Calculations on a neutral Br atom interacting with a neutral Sn atom in vacuum (pair energy minus the sum of the isolated-atom energies, lowest state found) with scalar-relativistic Hartree-Fock (remark: not checked against measurements) yield an E_int at R = 0.3 Å of 10428.4 eV, an E_int at R = 0.35 Å of 7089.1 eV, an E_int at R = 0.4 Å of 5012.5 eV, an E_int at R = 0.45 Å of 3527.3 eV, an E_int at R = 0.5 Å of 2553.4 eV and an E_int at R = 0.6 Å of 1451.1 eV.
With scalar-relativistic CCSD(T), we obtain for a neutral N atom interacting with a neutral Ir atom in vacuum (pair energy minus the sum of the isolated-atom energies, lowest state found) (remark: not checked against measurements) an E_int at R = 0.6 Å of 445.0 eV and an E_int at R = 0.7 Å of 244.6 eV.
Calculations on a neutral Ne atom interacting with a neutral Mg atom in vacuum (pair energy minus the sum of the isolated-atom energies, lowest state found) with scalar-relativistic MP2 (remark: not checked against measurements) yield an E_int at R = 0.1 Å of 9082.5 eV, an E_int at R = 0.125 Å of 6379.1 eV, an E_int at R = 0.15 Å of 4719.9 eV, an E_int at R = 0.2 Å of 2853.0 eV, an E_int at R = 0.25 Å of 1842.3 eV and an E_int at R = 0.3 Å of 1227.4 eV.
Calculations on a neutral He atom interacting with a neutral Mg atom in vacuum (pair energy minus the sum of the isolated-atom energies, lowest state found) with scalar-relativistic LDA (remark: not checked against measurements) yield an E_int at R = 2 Å of 0.562 eV, an E_int at R = 2.2 Å of 0.349 eV, an E_int at R = 2.4 Å of 0.209 eV, an E_int at R = 2.6 Å of 0.118 eV, an E_int at R = 2.8 Å of 0.062 eV and an E_int at R = 3 Å of 0.028 eV.
With scalar-relativistic Hartree-Fock, we obtain for a neutral F atom interacting with a neutral La atom in vacuum (pair energy minus the sum of the isolated-atom energies, lowest state found) (remark: not checked against measurements) an E_int at R = 0.2 Å of 9027.4 eV, an E_int at R = 0.25 Å of 5549.8 eV, an E_int at R = 0.3 Å of 3675.9 eV, an E_int at R = 0.4 Å of 1811.9 eV, an E_int at R = 0.45 Å of 1304.2 eV and an E_int at R = 0.5 Å of 960.1 eV.
Calculations on a neutral Al atom interacting with a neutral Mo atom in vacuum (pair energy minus the sum of the isolated-atom energies, lowest state found) with scalar-relativistic CCSD(T) (remark: not checked against measurements; less sure, as one determinant describes the pair poorly) yield an E_int at R = 0.9 Å of 156.8 eV.
Calculations on an isolated pair of neutral Tc and Bi atoms (lowest electronic state found, relative to the separate atoms) with scalar-relativistic LDA (remark: not checked against measurements; lacks spin-orbit coupling, which matters here) yield an E_int at R = 2 Å of -0.125 eV, an E_int at R = 2.2 Å of -2.761 eV and an E_int at R = 2.4 Å of -3.396 eV.
With scalar-relativistic ωB97M-V, we obtain for an isolated pair of neutral Nb and Sn atoms (lowest electronic state found, relative to the separate atoms) (remark: not checked against measurements) an E_int at R = 0.35 Å of 8167.3 eV, an E_int at R = 0.4 Å of 5602.4 eV, an E_int at R = 0.45 Å of 3995.6 eV, an E_int at R = 0.5 Å of 2956.4 eV, an E_int at R = 0.6 Å of 1705.9 eV and an E_int at R = 0.7 Å of 1003.2 eV.
With scalar-relativistic r2SCAN, we obtain for a neutral Fe atom interacting with a neutral Sr atom in vacuum (pair energy minus the sum of the isolated-atom energies, lowest state found) (remark: not checked against measurements) an E_int at R = 2 Å of 0.490 eV, an E_int at R = 2.2 Å of 0.042 eV and an E_int at R = 2.4 Å of -0.572 eV.
Calculations on a neutral He atom interacting with a neutral Te atom in vacuum (pair energy minus the sum of the isolated-atom energies, lowest state found) with scalar-relativistic PBE0 (remark: not checked against measurements) yield an E_int at R = 0.1 Å of 6963.5 eV, an E_int at R = 0.125 Å of 4812.0 eV, an E_int at R = 0.15 Å of 3514.3 eV, an E_int at R = 0.2 Å of 2098.6 eV, an E_int at R = 0.25 Å of 1354.3 eV and an E_int at R = 0.3 Å of 905.3 eV.
With scalar-relativistic PBE0, we obtain for an isolated pair of neutral O and Xe atoms (lowest electronic state found, relative to the separate atoms) (remark: not checked against measurements) an E_int at R = 0.2 Å of 7902.7 eV, an E_int at R = 0.25 Å of 4871.7 eV, an E_int at R = 0.3 Å of 3216.3 eV, an E_int at R = 0.35 Å of 2242.0 eV, an E_int at R = 0.4 Å of 1611.9 eV and an E_int at R = 0.45 Å of 1173.1 eV.
Calculations on a neutral H atom interacting with a neutral F atom in vacuum (pair energy minus the sum of the isolated-atom energies, lowest state found) with scalar-relativistic CCSD(T) (remark: not checked against measurements) yield an E_int at R = 0.25 Å of 150.3 eV, an E_int at R = 0.3 Å of 95.07 eV, an E_int at R = 0.35 Å of 60.27 eV, an E_int at R = 0.4 Å of 37.70 eV, an E_int at R = 0.45 Å of 22.79 eV and an E_int at R = 0.5 Å of 12.82 eV.